dissociative ionization of gas-phase SnH2(NH2)2 by electron impact to give SnH(NH2)2⁺ + H + 2e⁻ | ωB97M-V//ωB97X-D3(BJ) (remark: not checked against measurements) | thermochemical threshold energy at 0 K: 9.66 eV
gas-phase dissociative electron attachment e⁻ + CuCp(CNMe) → Cu(CNMe)⁻ (as loosely held pieces) + Cp, CNMe: methyl isocyanide | ωB97M-V//ωB97X-D3(BJ) (remark: not checked against measurements) | thermochemical threshold energy at 0 K: 2.84 eV
dissociative (e,2e) reaction of gas-phase GeHI leading to neutral GeI and the H⁺ ion | B2GP-PLYP-D3(BJ)//ωB97X-D3(BJ) (remark: not checked against measurements) | thermochemical threshold energy at 0 K: 16.23 eV
gas-phase dissociative attachment (e + Co(OH)2 → OH⁻ + Co(OH)) | r2SCAN-D4//ωB97X-D3(BJ) (remark: not checked against measurements) | thermochemical threshold energy at 0 K: 2.69 eV
the gas-phase dissociative ionization e⁻ + GaMe2(OH) → GaMe(OH) + CH3⁺ + 2 e⁻ | B2GP-PLYP-D3(BJ)//ωB97X-D3(BJ) (remark: not checked against measurements) | thermochemical threshold energy at 0 K: 12.90 eV
gas-phase ion-pair formation e⁻ + Me2SO2 → CH3SO2CH2⁺ (rearranged) + H⁻ + e⁻, parent molecule: dimethyl sulfone | PBE0-D3(BJ)//ωB97X-D3(BJ) (remark: not checked against measurements) | thermochemical threshold energy at 0 K: 11.32 eV
process e⁻ + W(CO)3(N2) → W(CO)3⁻ + N2 (DEA, gas phase) | B2GP-PLYP-D3(BJ)//ωB97X-D3(BJ) (remark: not checked against measurements) | thermochemical threshold energy at 0 K: -0.73 eV
gas-phase dissociative electron attachment e⁻ + NbO(OMe) → NbO + OCH3⁻ | ωB97M-V//ωB97X-D3(BJ) (remark: not checked against measurements) | thermochemical threshold energy at 0 K: 2.71 eV
gas-phase dissociative ionization e⁻ + MoCp2Br → MoCpBr + Cp⁺ + 2 e⁻ | r2SCAN-D4//ωB97X-D3(BJ) (remark: not checked against measurements) | thermochemical threshold energy at 0 K: 11.68 eV
dissociative attachment process e + TeOBr → O⁻ + TeBr in the gas phase | CCSD(T)//ωB97X-D3(BJ) (remark: not checked against measurements) | thermochemical threshold energy at 0 K: 2.16 eV
RuO2(OH)⁺ + OH + 2e⁻ channel in electron ionization of gas-phase RuO2(OH)2 | PBE0-D3(BJ)//ωB97X-D3(BJ) (remark: not checked against measurements) | thermochemical threshold energy at 0 K: 12.85 eV
gas-phase ion-pair formation e⁻ + n-C3F7OCF=CF2 → CF2CFOCF2CF2⁺ (rearranged) + CF3⁻ + e⁻, parent molecule: perfluoro(propyl vinyl ether) | PBE0-D3(BJ)//ωB97X-D3(BJ) (remark: not checked against measurements) | thermochemical threshold energy at 0 K: 10.26 eV
gas-phase dissociative ionization e⁻ + CH2=C=O → CO + CH2⁺ + 2 e⁻, parent molecule: ketene | CCSD(T)//ωB97X-D3(BJ) | thermochemical threshold energy at 0 K: 13.60 eV
gas-phase dissociative electron attachment e⁻ + ZrCl3(OSiMe3) → ZrCl3 + OSiMe3⁻ | PBE0-D3(BJ)//ωB97X-D3(BJ) (remark: not checked against measurements) | thermochemical threshold energy at 0 K: 2.92 eV
gas-phase dissociative electron attachment e⁻ + BMe2(OSiMe3) → BMe2 + OSiMe3⁻ | B2GP-PLYP-D3(BJ)//ωB97X-D3(BJ) (remark: not checked against measurements) | thermochemical threshold energy at 0 K: 3.48 eV
dissociative ionization of gas-phase CF3SH by electron impact to give CF2SH⁺ + F + 2e⁻, parent molecule: trifluoromethanethiol | ωB97M-V//ωB97X-D3(BJ) (remark: not checked against measurements) | thermochemical threshold energy at 0 K: 12.73 eV
electron-impact ion-pair formation of Co⁺ and F⁻ from gas-phase CoF | CCSD(T)//ωB97X-D3(BJ) (remark: not checked against measurements; a ground state's spin is unsure) | thermochemical threshold energy at 0 K: 8.88 eV
gas-phase dissociative electron attachment e⁻ + GeH3(NEtMe) → GeH2(NEtMe)⁻ + H | B2GP-PLYP-D3(BJ)//ωB97X-D3(BJ) (remark: not checked against measurements) | thermochemical threshold energy at 0 K: 1.83 eV
gas-phase dissociative electron attachment e⁻ + Si(OEt) → Si⁻ + OEt | PBE0-D3(BJ)//ωB97X-D3(BJ) (remark: not checked against measurements; a structure keeps a stray imaginary mode) | thermochemical threshold energy at 0 K: 2.92 eV
gas-phase dissociative electron attachment e⁻ + Hacac → CH3C(CH)OH⁻ + CH3CO, parent molecule: acetylacetone (enol) | ωB97M-V//ωB97X-D3(BJ) (remark: not checked against measurements) | thermochemical threshold energy at 0 K: 3.53 eV
dissociative (e,2e) reaction of gas-phase IrS3 leading to neutral IrS2 and the S⁺ ion | B2GP-PLYP-D3(BJ)//ωB97X-D3(BJ) (remark: not checked against measurements) | thermochemical threshold energy at 0 K: 14.14 eV
the gas-phase ion-pair formation e⁻ + Ir(dmae) → Ir⁻ + dmae⁺ (rearranged) + e⁻, dmae: 2-dimethylaminoethoxo | B2GP-PLYP-D3(BJ)//ωB97X-D3(BJ) (remark: not checked against measurements) | thermochemical threshold energy at 0 K: 6.87 eV
the gas-phase ion-pair formation e⁻ + WO2(OH)(OtBu) → WO(OH)(OtBu)⁺ + O⁻ + e⁻ | PBE0-D3(BJ)//ωB97X-D3(BJ) (remark: not checked against measurements) | thermochemical threshold energy at 0 K: 12.75 eV
AsH3⁺ + HfCl4 + 2e⁻ fragmentation channel of gas-phase HfCl4(AsH3) under electron impact | ωB97M-V//ωB97X-D3(BJ) (remark: not checked against measurements) | thermochemical threshold energy at 0 K: 9.99 eV
electron-impact ion-pair formation from gas-phase HfCl3(OSiH3) giving HfCl2(OSiH3)⁺ and Cl⁻ | r2SCAN-D4//ωB97X-D3(BJ) (remark: not checked against measurements) | thermochemical threshold energy at 0 K: 9.01 eV
gas-phase dissociative electron attachment e⁻ + MoO2Cl(OMe) → MoOCl(OMe) + O⁻ | B2GP-PLYP-D3(BJ)//ωB97X-D3(BJ) (remark: not checked against measurements) | thermochemical threshold energy at 0 K: 5.26 eV
gas-phase ion-pair formation e⁻ + Ge(OEt) → Ge⁻ + OEt⁺ (rearranged) + e⁻ | r2SCAN-D4//ωB97X-D3(BJ) (remark: not checked against measurements) | thermochemical threshold energy at 0 K: 8.59 eV
gas-phase dissociative ionization e⁻ + InCl2(OtBu) → InCl2 + OtBu⁺ (rearranged) + 2 e⁻ | PBE0-D3(BJ)//ωB97X-D3(BJ) (remark: not checked against measurements) | thermochemical threshold energy at 0 K: 8.75 eV
electron-impact ion-pair formation from gas-phase GeHFCl giving GeHCl⁺ and F⁻ | B2GP-PLYP-D3(BJ)//ωB97X-D3(BJ) (remark: not checked against measurements) | thermochemical threshold energy at 0 K: 9.79 eV
electron-impact ion-pair formation from gas-phase TiHCl3 giving TiCl3⁺ and H⁻ | ωB97M-V//ωB97X-D3(BJ) (remark: not checked against measurements) | thermochemical threshold energy at 0 K: 10.43 eV
the gas-phase ion-pair formation e⁻ + PMe2(SMe) → PMe2⁺ + SMe⁻ + e⁻ | B2GP-PLYP-D3(BJ)//ωB97X-D3(BJ) (remark: not checked against measurements) | thermochemical threshold energy at 0 K: 8.99 eV
gas-phase dissociative ionization e⁻ + MoO2(NEtMe) → MoO(NEtMe) + O⁺ + 2 e⁻ | PBE0-D3(BJ)//ωB97X-D3(BJ) (remark: not checked against measurements) | thermochemical threshold energy at 0 K: 20.24 eV